DFT results

## B3 aluminum arsenide, O_As, 1×10²⁰ cm⁻³ defects in the -1 charge state, O displaced from the lattice site on relaxation, without phonon–carrier scattering
HSE06 (partly with r2SCAN force constants) + T-matrix and Boltzmann transport results
remark: the same calculation in r2SCAN missed its lab check on dopants that give free carriers
κ_lat at 300 K with the defects modeled as pure mass disorder: 60.0 W m⁻¹ K⁻¹

## wurtzite aluminum nitride in P63mc, C_N, defect charge -1, conc. 1E20 cm-3, w/o free-carrier scattering, directional avg.
PBEsol (partly with r2SCAN force constants) + T-matrix and Boltzmann transport results
remark: the same calculation in r2SCAN missed its lab check on dopants that give free carriers; the defect's scattering is probably a little low; the change in the bonds probably reaches beyond the atoms calculated
300 K lattice thermal conductivity with phonon MFPs boundary-limited to 20 nm: 33.7 W m⁻¹ K⁻¹
300 K lattice thermal conductivity with phonon MFPs boundary-limited to 100 nm: 87.4 W m⁻¹ K⁻¹
300 K lattice thermal conductivity with phonon MFPs boundary-limited to 1000 nm: 180 W m⁻¹ K⁻¹

## MgO in Fm-3m, interstitial Li, charge +1, no free-carrier scattering, 1e20 defects/cm³
HSE06 (partly with r2SCAN force constants) + T-matrix and Boltzmann transport results
remark: the same calculation in r2SCAN missed its lab check on dopants that give free carriers; the defect's scattering is probably a little low
lattice thermal conductivity at 300 K with defect scattering from force-constant changes only (defect mass neglected): 43.3 W m⁻¹ K⁻¹

## ZnInGaO4 in R3m, Co on In's site, ordered model, neutral, 1e20 defects/cm³
PBEsol (partly with r2SCAN force constants) + T-matrix and Boltzmann transport results
remark: the same calculation in r2SCAN missed its lab check; the real, disordered material conducts heat much less well
in-plane (⊥ c) lattice thermal conductivity at 300 K: 23.4 W m⁻¹ K⁻¹
κL ∥ c at 300 K: 17.7 W m⁻¹ K⁻¹

## α-Al2O3 in R-3c, Cl on O's site, charge +1, no free-carrier scattering, 1e20 defects/cm³, averaged over directions
PBEsol (partly with r2SCAN force constants) + T-matrix and Boltzmann transport results
remark: the same calculation in r2SCAN missed its lab check on dopants that give free carriers; the defect's scattering is probably a little low
lattice thermal conductivity κL at 300 K including only the force-constant perturbation of the defect: 32.5 W m⁻¹ K⁻¹

## diamond cubic silicon, Ru_Si, charge q = 0, n_def = 1×10²⁰ cm⁻³
PBEsol (partly with r2SCAN force constants) + T-matrix and Boltzmann transport results
remark: the same calculation in r2SCAN missed its lab check; from a small supercell, whose images affect the defect strongly
300 K lattice thermal conductivity with phonon MFPs boundary-limited to 20 nm: 11.8 W m⁻¹ K⁻¹
300 K lattice thermal conductivity with phonon MFPs boundary-limited to 100 nm: 21.9 W m⁻¹ K⁻¹
300 K lattice thermal conductivity with phonon MFPs boundary-limited to 1000 nm: 34.4 W m⁻¹ K⁻¹

## C in Fd-3m, V on C's site, neutral, 1 unpaired electron
r2SCAN + T-matrix and Boltzmann transport results
remark: this method missed its lab check; leaves out scattering by the defect's spin or reorientation; rough, as its electronic state depends on the k-points
300 K lattice thermal conductivity at a defect density of 1E17 cm-3: 2310 W m⁻¹ K⁻¹
κ_lat(300 K) at a defect concentration of 1×10¹⁸ cm⁻³: 2140 W m⁻¹ K⁻¹
κph (T = 300 K, n_def = 1 × 10¹⁹ cm⁻³): 1420 W m⁻¹ K⁻¹
kph (300 K, defect conc. 1e20 cm⁻³): 489 W m⁻¹ K⁻¹

## α-gallium oxide in R-3c, Sn_Ga, defect charge +1, conc. 1E20 cm-3, w/o free-carrier scattering, directional avg.
PBEsol (partly with r2SCAN force constants) + T-matrix and Boltzmann transport results
remark: the same calculation in r2SCAN missed its lab check on dopants that give free carriers; the defect's scattering is probably a little low
lattice thermal conductivity κL at 300 K including only the force-constant perturbation of the defect: 14.9 W m⁻¹ K⁻¹